Calculated properties

r2SCAN+rVV10 gives a top Hf atom (originally bonded to 6 F) carrying 1 OCH3 (the surface has 1 F fewer) on HfF4(-111) surface (1.78 nm² surface cell) a Bader charge of the Hf atom of 2.82 e, a total Bader charge of the ligands of -0.54 e, an outward displacement of the Hf atom of 0.01 Å, a length of the Hf atom's shortest bond to the surface of 2.09 Å and a number of the Hf atom's remaining bonds to the surface of 4.